Simulation summary

Calculations on atomic Cl adsorbed on Si/Ti-terminated C54-TiSi2(131) (axes a < b < c) with RPBE//rev-vdW-DF2 (remark: the same calculation in rev-vdW-DF2 missed its lab check) yield an adsorption energy (negative if bound) of -3.87 eV and a formation energy (against HCl(g) and H2(g)) of -1.67 eV. With rev-vdW-DF2, we obtain for the reaction HCO* → CH* + O* on Al-terminated Al3Ta(110) a C-O distance in the transition state (breaking bond) of 1.76 Å, a magnitude of the transition state's imaginary frequency (rigid slab) of 331 cm-1, a net Bader charge on the adsorbate in the transition state of -2.19 e and a zero-point correction to the forward barrier of -0.04 eV. Calculations on the gas-phase oxidative addition Ir(EtCp)(CO) + H2 → IrH2(EtCp)(CO) with ωB97M-V//ωB97X-D3(BJ) (remark: this method missed its lab check on activation energies; strong spin-orbit coupling is left out) yield an activation enthalpy at 298 K (from separated reactants, triplet path) of 48.4 kJ/mol. Calculations on a P4mm BaTiO₃(001) slab between two RuO₂-terminated SrRuO₃(001) electrodes held at the same potential (ferroelectric thickness 13 cation layers, BaO terminal planes, cubic perovskite SrRuO₃ contacts strained to match the film, ideally abrupt interfaces, one domain) with r2SCAN+rVV10 (remark: not checked against measurements) yield an out-of-plane zero-field polarization of the structure in the film's middle of 14.7 μC/cm², an out-of-plane strain in the film's middle (relative to the bulk at the same in-plane lattice) of -1.3 % and a mean out-of-plane polar cation-anion offset in the bulk of 0.14 Å.